Computed values

| Compound | Space group | System | Functional | Remark | Formation energy [eV] |
|---|---|---|---|---|---|
| LaAgOSe | P4/nmm | neutral H interstitial, 32-atom cell, from the pure elements | PET-OMat-S (machine-learned potential) | - | 1.31 |
| CuPtBa2Sb2 | No. 187 | neutral antimony vacancy (V_Sb) (next to 3 Cu), 24-atom host supercell, chemical potentials taken from the elemental phases | OFR2 | doubtful: it includes the strain energy of another functional's geometry | 2.99 |
| ScInN2 | P4mm | neutral In vacancy (site 1 of 3), 48-atom cell, from the pure elements | PBEsol | doubtful | 4.33 |
| TaPtS2Se2 | P3m1 | neutral Se vacancy (next to 3 Pt), 24-atom cell, from the pure elements | HSE06 | doubtful: it includes the strain energy of another functional's geometry | 1.73 |
| Li2PbGeCl6 | R3 | neutral Ge-on-Cl antisite (site 2 of 2), 40-atom cell, from the pure elements | WC | doubtful: it includes the strain energy of another functional's geometry | 4.25 |
| Ti3Ni4As4 | I-42m | neutral Ni-on-Ti antisite (site 2 of 2), 33-atom cell, from the pure elements | MACE-MPA-0 (machine-learned potential) | - | 2.14 |
| Cr2Mo | No. 194 | neutral chromium vacancy (V_Cr) (12-fold site), 36-atom supercell, Cr-rich conditions | r2SCAN+rVV10 | - | 1.81 |
| Rh2Ru4NbTa | No. 25 | neutral niobium vacancy (V_Nb), 32-atom host supercell, chemical potentials taken from the elemental phases | PBEsol | - | 4.75 |
| Al4Sc3YN8 | No. 8 | neutral nitrogen vacancy (V_N) (site 6 of 8), 48-atom host supercell, chemical potentials taken from the elemental phases | r2SCAN+D3(BJ) | - | 4.65 |
| Al2Ta4CN | No. 164 | neutral nitrogen vacancy (V_N), 32-atom host supercell, chemical potentials taken from the elemental phases | r²SCAN | - | 2.12 |
| Rh2CuO4 | No. 227 | neutral copper vacancy (V_Cu), 28-atom host supercell, chemical potentials taken from the elemental phases | WC | doubtful: it includes the strain energy of another functional's geometry | 1.06 |
| ordered In0.8Al0.2Sb | No. 82 | neutral indium self-interstitial (In_i), 40-atom host supercell, chemical potentials taken from the elemental phases | PBEsol | doubtful | 1.25 |